DFT results

WVSiGe3 (Amm2, #38) by hybrid DFT (HSE06) -> N(E) within ~0.2 eV of EF 0.280 states/eV per atom
Ca2InGaN2 (P4mm, #99), at 6 GPa by vdW-DF3-opt1 -> N(E) within ~0.2 eV of EF 0.137 states/eV per atom
TiAuZn2 (P4/mmm, #123) by r2SCAN+rVV10 -> N(E) within ~0.2 eV of EF 0.870 states/eV per atom, mean Fermi speed 3.815 10⁵ m/s
NiAl4Si (P4/mmm, #123), in the PtAl4Si lattice by DFT (r2SCAN) -> N(E) within ~0.2 eV of EF 0.276 states/eV per atom
V5Pd (Cmmm, #65), uniaxially strained by -2.25% along [001], zero transverse strain by r2SCAN+rVV10 -> N(E) within ~0.2 eV of EF 0.808 states/eV per atom, E_strain 6.896 meV atom⁻¹, applied uniaxial stress (σ > 0 for tension) -7.599 GPa
AuCu2Al (Pmmm, #47), in the AuCu2Zn lattice by r2SCAN+rVV10 -> N(E) within ~0.2 eV of EF 0.281 states/eV per atom, mean Fermi speed 10.19 10⁵ m/s
Mg2AuRh (P4/mmm) by HISS+SOC -> N(E) within ~0.2 eV of EF 0.184 states/eV per atom
hcp Mg by MS-B86bl -> N(E) within ~0.2 eV of EF 0.379 states/eV per atom, mean Fermi speed 9.213 10⁵ m/s, polarization-averaged intraband plasma energy 7.203 eV, in-plane Drude plasma frequency 6.859 eV, ωp ∥ c 7.844 eV, product of resistivity and electron mean free path, averaged over directions 10.38 10⁻¹⁶ Ω m²